Calculated properties

We ran rev-vdW-DF2 on MoV$_{2}$S$_{6}$ (space group P-6m2) and found that its electronic density of states near the Fermi level (within about 0.2 eV) is 0.422 states/eV per atom, its DOS spin polarization near E$_{F}$ is -33.77 % and its largest single-site spin moment (m$_{max}$) is 0.664 μB.

We ran BLYP on Zr2VFe3 (space group R-3m) (spins parallel) and found that its net magnetic moment μ is 0.3 Bohr magnetons per atom.

We ran DFT (r2SCAN) on CrWV$_{6}$ (space group P4/mmm) and found that its electronic density of states near the Fermi level (within about 0.2 eV) is 1.391 states/eV per atom.

When Co$_{2}$Fe$_{5}$ (space group C2/m) is calculated with DFT (r2SCAN), the electronic density of states near the Fermi level (within about 0.2 eV) is 0.352 states/eV per atom, the DOS spin polarization near E$_{F}$ is -27.22 % and the largest single-site spin moment (m$_{max}$) is 2.796 μB.

We ran HSE06+D3 on C$_{18}$H$_{4}$F$_{4}$N$_{4}$Se$_{4}$ (space group P-1) and found that its average volume per atom is 13 Å³/atom.

When Pb2SnSiAs4 (space group I-4) (on the lattice of Pb2SnSiP4) is calculated with sX-LDA, the calculated E$_{g}$ (direct) is 0.593 eV.

When Mn$_{2}$SrF$_{6}$ (space group P-31m) is calculated with DFT-PBEsol, the lowest q = 0 optical phonon frequency ν$_{opt}$ (minus sign if imaginary) is 81.29 cm^-1.

When Pb2SnSTeSe (space group Cmcm) is calculated with DFT (r2SCAN), the average volume per atom is 30 Å³/atom.

We ran hybrid DFT (HSE06) on alpha-cristobalite GeO2 (space group P41212) and found that its calculated electronic band gap is 5.6 eV. In the lab, GeO2 (rutile, P42/mnm) shows a band gap of 4.6 eV.

We ran DSH+SOC on NaKRbSb (space group P-6m2) and found that its calculated electronic band gap is 1.1 eV.

When Ru$_{2}$SrGeAs (space group Fmm2) (Fmm2 configuration) is calculated with DFT (r2SCAN), the density is 7.529 g/cm³, the average nearest-neighbor distance ⟨d$_{NN}$⟩ is 2.609 angstrom, the lattice constant a is 6.023 angstrom, the b-axis length is 18.07 angstrom and the lattice parameter c is 10.64 angstrom.

When Ni$_{6}$Pt$_{5}$PdRu$_{2}$Mn$_{2}$ (space group Fmm2) is calculated with PET-OMat-S (machine-learned potential), the lowest q = 0 optical phonon frequency ν$_{opt}$ (minus sign if imaginary) is 60.27 cm^-1.

When C5H12Te4 (space group I-4) is calculated with SCAN (remark: doubtful), the hole effective mass (harmonic mean over directions) is 1.882 m_0.

When SnCoBr$_{6}$ (space group R-3) is calculated with DFT-PBEsol, the calculated electronic band gap is 0.0 eV.

When WCrSi4C6 (space group P3m1) (+0.8% biaxial strain in the (0001) plane) is calculated with DFT (r2SCAN), the average volume per atom is 11 Å³/atom.

We ran DFT-PBEsol on MnTiHfSr$_{3}$O$_{9}$ (space group P3m1) and found that its largest single-site spin moment (m$_{max}$) is 2.626 μB.